DFT results

r²SCAN+D3(BJ) run on AlGa2SbAs2 in P3m1 (remark: doubtful: it includes the strain energy of another functional's geometry) finished: mixing energy relative to Ga3SbAs2 and Al3SbAs2 in the P3m1 structure = -5.399 meV/atom